Within HSE06-D3(BJ)//r²SCAN+rVV10, the reaction O-H* + Ru(tmm)(CO)3 → O-Ru(CO)3(tmm·H)* (Ru(tmm)(CO)3 = tricarbonyl(trimethylenemethane)ruthenium) at a full inhibitor layer of butyltrihydroxysilane (bound by Si(nBu)(OH)3 + H* → SiC4H11O2* + H2O; 2.8 per nm²), less one molecule per cell, on amorphous SiO2 with 4.1 OH/nm² (A = 1.45 nm² per cell) (remark: not checked against measurements; one patch of a glass that a learned potential made; the slab has a lower form) is found to have a transition-state energy referenced to the reactants at infinite separation of 0.35 eV, a barrier height measured from the adsorbed state of 1.01 eV, a ΔETS, inhibited minus uninhibited surface, each at its best site of 0.23 eV and an adsorbed-product state energy with respect to the isolated reactants of -0.49 eV.
A surface Ga atom (bonded to 4 O, and to Cl of the adsorbate; 2.1 Å below the adsorbate-free surface's top heavy atom) beside intact adsorbed ZrCl4 on clean amorphous InGaZnO4 (adsorption density 0.86 nm⁻²) was studied in r²SCAN on r²SCAN+rVV10 geometries (remark: one small patch, and a learned potential made the glass), where its initial-state Bader charge of Ga (no core hole) equals 1.92 e and its final-state partial charge on Ga from Bader analysis, including the charge of the core hole equals 2.28 e.
Within r²SCAN-D4//ωB97X-D3(BJ), the unimolecular decomposition of PdOF(g) to PdF(g) and O(g) (remark: not checked against measurements) is found to have a bond dissociation energy at 0 K of 3.55 eV.
Within BEEF-vdW on rescaled rev-vdW-DF2 geometries, the Si-terminated NbSi2(10-12) slab with C substituted at one Si site 1.9 Å below the surface (structural relaxation displaces carbon from the site) (remark: the same calculation in rev-vdW-DF2 missed its lab check on pure metals) is found to have an E_sub (C from CH4(g) − 2 H2(g), Si to Si(s)) of 3.30 eV and a seg. energy (ref. like site at depth 4.1 Å, negative favors this site) of -1.07 eV.
Within r2SCAN meta-GGA, a substitutional O impurity at the N site (ON) in β-trisilicon tetranitride (N site in a shell of 3 Si, mean radius 1.73 Å, charge states 0 and -1 with net moments of 1 μB and 0 μB respectively) (remark: one charge is never the lowest (negative U); such barriers missed their lab check, and real ones can be far lower) is found to have a height of the crossing point above the initial-state minimum in the configuration coordinate diagram, electron capture at q = 0 of 0.07 eV, an electron capture barrier from Marcus theory (initial charge state 0) of 0.07 eV and a ΔEb for h⁺ capture (Marcus), initial charge state -1 of 0.80 eV.
the 180° domain wall on (11-20) in wurtzite Ga0.817Sc0.183N (the armchair inversion boundary, one random arrangement of 240 sites) was studied in HSE06 on r²SCAN+rVV10 geometries (remark: not checked against measurements), where its DW energy equals 287 mJ/m² and its mean barrier for uniform one-step translation of the domain wall without kinks or nuclei equals 252 mJ/m².
Within transition-state theory on r²SCAN-D4//PBE0-D3(BJ), the gas-phase reaction SiH4 + NH3 → SiH3(NH2) + H2 (remark: not checked against measurements; the barrier from the reactants' complex may be much higher) is found to have a common logarithm of the pseudo-unimolecular rate constant in s⁻¹ at 200 °C with the co-reactant at 100 Pa of -13.8, a common logarithm of the pseudo-unimolecular rate constant in s⁻¹ at 300 °C with the co-reactant at 100 Pa of -10.7 and a common logarithm of the pseudo-unimolecular rate constant in s⁻¹ at 400 °C with the co-reactant at 100 Pa of -8.5.
the gas-phase dissociative electron attachment e⁻ + Zr(MeCp)Me(OMe) → Zr(MeCp)Me⁻ + OCH3 was studied in B2GP-PLYP-D3(BJ)//ωB97X-D3(BJ) (remark: not checked against measurements; a ground state's spin is unsure), where its thermochemical reaction threshold ΔE(0 K) equals 4.85 eV.
solid Hf2(C6H18N4Si)2(NMe2)4 (C6H18N4Si has SMILES CN(C)[Si]([N-2])(N(C)C)N(C)C) (molecular crystal, space group P21/c, Z = 2 in the primitive cell) was studied in r²SCAN-D4//rev-vdW-DF2 (remark: the same calculation in rev-vdW-DF2 missed its lab check on differences between like compounds; melting and decomposition are ignored; this method overstates metal-organics' vapor pressures, on average over tenfold), where its common logarithm of the equilibrium vapor pressure in Pa at 25 °C equals -7.9, its common logarithm of the equilibrium vapor pressure in Pa at 175 °C equals 1.7, its common logarithm of the equilibrium vapor pressure in Pa at 225 °C equals 3.6, its common logarithm of the equilibrium vapor pressure in Pa at 275 °C equals 5.2 and its temperature for a sublimation pressure of 1 Torr equals 457 K.
Within ωB97M-V/SMD//B3LYP-D4, the first intermediate in the aqueous cleavage of the Si-O bond of Si(OH)2-O in the ring Si(OH)2O(SiH2O) (a cluster model of strained SiO2) by acid hydrolysis with H3O⁺ (3 further explicit waters, etchant at 1 mol/L, associative path; at this point: adduct) is found to have a Wiberg index of the scissile Si–O bond to the leaving group of 0.59, an IAO net charge q(Si) of the central atom of 1.87 e and a q_IAO(leaving O) of -0.99 e.
the step Rh(CH2CHCH2)* + H* ⟶ CH3CHCH2* + Rh* on the Rh(211) slab was studied in harmonic transition-state theory on r²SCAN+rVV10//rev-vdW-DF2 (remark: the same calculation in rev-vdW-DF2 missed its lab check on barriers; the slab's lower magnetic state isn't used), where its log10(kf/s⁻¹) at 200 °C, per site at unit coverages equals 4.8, its log10(kf/s⁻¹) at 300 °C, per site at unit coverages equals 6.3, its log10(kf/s⁻¹) at 400 °C, per site at unit coverages equals 7.3 and its 300 °C reverse rate constant per site at unit coverages, log10(k/s⁻¹) equals 11.0.
Within r2SCAN meta-GGA, monoclinic HfO2 with a (121) twin boundary (remark: not checked against measurements) is found to have a separation energy per unit area with respect to the crystal's relaxed free surfaces of 2.51 J m-2 and a work of cohesion of the perfect crystal across the grain-boundary planes of 3.98 J m-2.
gaseous ZrCl4(NCMe) (name: (acetonitrile)tetrachlorozirconium) was studied in ωB97X-D3(BJ), where its net Hirshfeld charge on the Zr atom equals 0.57 e, its Hirshfeld charge per Cl atom equals -0.20 e and its Hirshfeld charge on the acetonitrile ligand equals 0.24 e.
Within r2SCAN meta-GGA, a freestanding NW (wire axis ∥ [100], D = 1.84 nm) of cubic ruthenium monoaluminide (Pm-3m) (longitudinal transport at 300 K, one 60-atom Al30Ru30 unit per period) (remark: not checked against measurements; magnetic here, unlike the bulk, perhaps spuriously; functionals differ widely on its moments; the k-mesh may miscount a channel) is found to have a ballistic Landauer conductance at μ − EF = -0.2 eV of 33.7 G₀, a ballistic Landauer conductance at μ − EF = -0.1 eV of 31.5 G₀, a ballistic Landauer conductance at μ − EF = +0.1 eV of 30.1 G₀ and a ballistic Landauer conductance at μ − EF = +0.2 eV of 29.3 G₀.
the reaction cyclo[C(CH3)CH2CH2CH2CH2]* → cyclo[C(CH3)CH2CH2CH2CH]* + H* on Ru(0001) was studied in harmonic transition-state theory on optB88-vdW//rev-vdW-DF2 (remark: the same calculation in rev-vdW-DF2 missed its lab check on barriers), where its base-10 logarithm of the forward reaction rate constant in s⁻¹ at 200 °C equals 10.0, its base-10 logarithm of the forward reaction rate constant in s⁻¹ at 300 °C equals 10.7, its base-10 logarithm of the forward reaction rate constant in s⁻¹ at 400 °C equals 11.1 and its 300 °C reverse rate constant per site at unit coverages, log10(k/s⁻¹) equals 4.6.
the F_O defect in a-In-Zn-O (In/Zn = 2/1) (mean across sites) was studied in r2SCAN meta-GGA (remark: a learned potential made the glass; not checked against measurements; only 8 of 16 sites gave a value; some sites trap no further electrons; some of its traps are shallow in r2SCAN, and may ionise in a larger cell), where its (+/−) defect level below the bottom of the conduction band equals -1.26 eV.